formula & symmetry & system & method & result \\
\hline
Cs$_{2}$AlGaC$_{4}$O$_{12}$ & P$\bar{1}$ & - & DFT (r2SCAN) & d$_{max}$ from Cs to its first coordination shell 3.083 angstrom \\
Cs$_{3}$RbIr$_{2}$Cl$_{2}$Br$_{10}$ & Pmm2 & under 2 GPa & DFT (r2SCAN) & d$_{max}$ from Cs to its first coordination shell 3.667 angstrom; change in cell volume -10.62 % \\
Cs2UO4 & Cmmm & +3% uniaxial strain along [100] & hybrid DFT (HSE06) & d$_{max}$ from Cs to its first coordination shell 3.122 angstrom; average transverse strain -0.860 % \\
cesium zinc silicide (Cs$_{2}$ZnSi) & Cmcm & under biaxial strain of -1% in the (001) plane & hybrid DFT (HSE06) & d$_{max}$ from Cs to its first coordination shell 4.405 angstrom; strain along the (001) plane normal 0.919 % \\
CsYHgSe3 & Cmcm & - & hybrid DFT (HSE06) & d$_{max}$ from Cs to its first coordination shell 4.275 angstrom \\
cesium yttrium sulfide (CsY$_{5}$S$_{8}$) & C2/m & under biaxial strain of -1.2% in the (001) plane & DFT (r2SCAN) & d$_{max}$ from Cs to its first coordination shell 4.159 angstrom; strain along the (001) plane normal 0.913 % \\
cesium nickel rhodium sulfide (Cs$_{2}$NiRhS$_{4}$) & P2/c & under uniaxial strain of -3% in the [010] direction & DFT (r2SCAN) & d$_{max}$ from Cs to its first coordination shell 3.707 angstrom; average transverse strain 0.759 % \\
CsAlTe2 & Immm & at 4 GPa & hybrid DFT (HSE06) & d$_{max}$ from Cs to its first coordination shell 3.814 angstrom; change in cell volume -22.12 % \\